Calculated properties

CHGNet 0.3.0 (machine-learned potential) run on CNTi2 (C2/m) finished: volume per atom = 9.9 A^3/atom
r²SCAN+rVV10 run on Pt3S8W (C2/m) finished: volumetric mass density = 7.460 g cm⁻³, average nearest-neighbor distance = 2.391 Å, a-axis lattice constant = 22.02 Å, lattice parameter b = 3.486 Å, c-axis lattice parameter = 6.174 Å, cell angle beta (conventional cell) = 105.5 deg
DFT (r2SCAN) run on Ni3Si2Ti (P-6m2) finished: volume per atom = 12.1 A^3/atom
PET-OMAD-S (machine-learned potential) run on TiSSe (Cc) finished: energy relative to the ordered I212121 structure = 0.738 meV/atom
DFT (PBEsol) run on Co4Fe3Si (I4/mmm) finished: lowest zone-center optical phonon frequency (negative if imaginary) = 184.8 1/cm
DFT (PBEsol) run on Ga5Al3As8 (R3m), R3m order with 12% unlike pairs finished: calculated minimum direct band gap = 0.743 eV
BEEF-vdW run on Al2Ni7 (P-3m1) finished: DOS within ~0.2 eV of EF = 0.855 states/eV per atom
PET-MAD-S 1.6+D3(BJ) (machine-learned potential) run on Pt2S3Se3Sn (P3m1) finished: elastic constant C44 = 18.92 GPa, νH = 0.247
LAK run on HfZrTi2O8 (P422) (remark: doubtful: it includes the strain energy of another functional's geometry) finished: E_form = -3.59 eV/atom
vdW-DF-cx run on Ca2LaPdPt2Sn3 (Amm2) finished: DOS within ~0.2 eV of EF = 0.505 states/eV per atom
DFT (r2SCAN) run on platinous oxide (PtO) (P4_2/m) finished: a-axis lattice constant = 5.768 Å, c-axis lattice parameter = 5.847 Å, volumetric mass density = 14.41 g cm⁻³, average nearest-neighbor distance = 2.067 Å, minimum pair distance r_min around Pt sites = 2.055 Å [observed: PtO (P42/mmc): density = 14.1 g/cm³]
DD-r²SCANH run on C18H12N4 (P-1), at 1.5 GPa finished: calculated E_gap = 2.69 eV
hybrid DFT (HSE06) run on Ag2Ba3Sb4 (C2/m), under +1.5% shear between [001] and [010] finished: calculated E_gap = 0.00 eV
hybrid DFT (HSE06) run on CsS2Sc (P6_3/mmc), at a pressure of 1 GPa finished: ΔV/V0 = -1.928 %
PET-MAD-S 1.6+D3(BJ) (machine-learned potential) run on C7H10O5 (P21) (remark: without LO-TO splitting) finished: top zone-centre optical mode = 3339 1/cm
PBEsol+SOC run on FeIr4Ru (P2/m) finished: DOS within ~0.2 eV of EF = 1.011 states/eV per atom, largest single-site spin moment (m_max) = 2.000 μ_B, magnitude of the largest atomic orbital magnetic moment = 0.067 μ_B